Computed values

crystal	symmetry	system	functional	result
magnesium heptaboride	Imma	-	HSE06 hybrid DFT	magnetization M 0.00 μ_B/atom
CsSn4O8	I4/m	-	r2SCAN meta-GGA	bulk modulus B 119 GPa
Mg3Se2S	Cc	-	r2SCAN meta-GGA	D_calc 2.91 g cm⁻³; decomposition energy ΔEd (compound minus competing phases) 18 meV per atom; cohesive energy Ec 3.71 eV per atom
alpha-titanium	-	dilute Ge dopant	r2SCAN meta-GGA	Ti-site substitutional solution enthalpy of Ge -1.42 eV; E_sol(Ge_Ti) at the solubility limit 0.59 eV; misfit volume of substitutional germanium on the titanium sublattice -5.1 Å3; Eb(Ge_Ti–vacancy) 0.21 eV